Calculated properties

We ran HISS on F on O's site in amorphous InGaZnO4 (cooled at 3 K/ps) (at an O site originally bonded to Zn at 1.98 Å, In at 2.15 Å, In at 2.17 Å, In at 2.19 Å) (remark: a learned potential made the glass; not checked against measurements; one site in one model) and found that its Fermi level, counted upwards from the conduction band minimum, at which the ion takes two electrons and parts into a neutral O vacancy and a distant ion (charge +1) is 0.58 eV.